First-principles data

rev-vdW-DF2 gives cyclo[CH(CH2CH3)CH2CH2CH2CH2] adsorbed on Al-terminated Ni2Al3(10-11) (remark: this method missed its lab check on binding energies) a Gibbs free energy change on adsorption (harmonic) at 200 °C and 10 Pa of 0.64 eV, a Gibbs free energy change on adsorption (harmonic) at 300 °C and 10 Pa of 0.89 eV and a Gibbs free energy change on adsorption (harmonic) at 400 °C and 10 Pa of 1.13 eV.